Formula  Space group  Theory  Remark  E_form [eV per atom]
ordered PbGe0.5Sn0.5  R3m  r²SCAN  -  0.19
Mo2RhPt  P3m1  GGA-PBEsol  -  0.01
Rb2PtC2  P-3m1  PET-OMat-S (machine-learned potential)  -  -0.14
ReFePt2  Pmmm  PET-OMat-S (machine-learned potential)  not the ground state  -0.10
ordered Na0.5Li0.5BF4  Amm2  PET-MAD-S 1.6 (machine-learned potential)  -  -3.18
Na2BaNBr  P4/mmm  GGA-PBEsol  -  -0.70
CuSc  Cmcm  GGA-PBEsol  -  -0.23
HfZrVTe6  P3m1  PBE+D3(BJ)  -  -0.65
ordered YSc0.5Al0.5N2  R3m  r2SCAN+rVV10  doubtful: it includes the strain energy of another functional's geometry  -1.83
ordered Hf0.5Zr0.5O2  I41/a  GGA-PBE  doubtful: it includes the strain energy of another functional's geometry  -3.38
ordered W0.5Mo0.5O3  P4/mmm  r²SCAN  -  -2.14
Al4Ga3As7  R3m  GGA-PBE  -  -0.43